DFT results

Task: estimate the r2SCAN result for monoclinic Li₃Mg₂TaO₆ [C2/m].
Answer: V/N 9 Å³ per atom

Q: What does r²SCAN+U give for monoclinic NaZr₂VF₁₁ [C2/m]?
A: The net magnetic moment μ is 0.0 μB/atom.